Calculated properties

Crystal & Case & Functional & Remark & O 1s BE shift (initial state only) vs. mean O BE of the defect-free film [eV] & Initial-state O 1s core-level binding energy shift relative to the same atom in the defect-free structure [eV] \\
\hline
amorphous InGaZnO4 (cooled at 3 K/ps) & O atom (bonded to 1 In and 3 Zn; 3.27 Å from the defect) at an O vacancy holding one H (charge -1; as H on metal; the missing O was bonded to 1 In, 1 Ga and 1 Zn; nearest metals In at 1.7 Å, Ga at 1.8 Å, Zn at 2.1 Å, Zn at 2.8 Å and Ga at 3.1 Å) & DFT-r2SCAN & not checked against measurements; a learned potential made the glass; metals trap two of the electrons, and in HSE06 such forms are almost never as stable as charge +1; without the cell's charged background, about 0.2 eV higher per unit of positive charge; with the core hole its sign may differ & -0.42 & -0.22 \\
amorphous phase of In-Ga-Zn-O with 1:2:1 cation stoichiometry & O atom (bonded to 1 In, 2 Ga and 1 Zn; 2.53 Å from the defect) at interstitial H (charge +1; as a hydroxyl; nearest metals Ga at 2.4 Å, Ga at 2.4 Å, Zn at 2.4 Å, Ga at 2.7 Å and Zn at 2.8 Å) & DFT-r2SCAN & not checked against measurements; a learned potential made the glass; without the cell's charged background, about 0.2 eV higher per unit of positive charge; with the core hole its sign may differ & 0.31 & 0.32 \\
amorphous In2O3 & O atom (bonded to 4 In; 3.48 Å from the defect) at an O vacancy holding one H (charge +1; as H on metal; the missing O was bonded to 4 In; nearest metals In at 1.8 Å, In at 2.6 Å, In at 2.6 Å, In at 3.6 Å and In at 3.6 Å) & DFT-r2SCAN & not checked against measurements; a learned potential made the glass; includes a lasting rearrangement of the glass; without the cell's charged background, about 0.2 eV higher per unit of positive charge; with the core hole its sign may differ & 0.07 & 0.06 \\
amorphous phase of In-Ga-Zn-O with 5:1:3 cation stoichiometry & O atom (bonded to 1 In, 1 Ga and 2 Zn; 3.18 Å from the defect) at an O vacancy holding one H (charge +1; as H on metal; the missing O was bonded to 3 In and 1 Ga; nearest metals Ga at 1.8 Å, In at 2.2 Å, In at 2.3 Å, In at 2.3 Å and In at 3.4 Å) & DFT-r2SCAN & not checked against measurements; a learned potential made the glass; without the cell's charged background, about 0.2 eV higher per unit of positive charge; with the core hole its sign may differ & 0.46 & 0.08 \\